formula; case; method; result
clean monoclinic HfO2(-111) slab; S atom (bonded to 6 F) of intact adsorbed SF6, θ = 0.76 nm⁻²; r2SCAN+rVV10; "shortest bond length S-F 1.56 Å; longest bond length S-F 1.60 Å; height above the adsorbate-free surface's top heavy atom 2.5 Å"
gaseous sulfur tetrafluoride (SF4); S atom (bonded to 4 F), free molecule; r2SCAN+rVV10; "shortest bond length S-F 1.56 Å; longest bond length S-F 1.66 Å"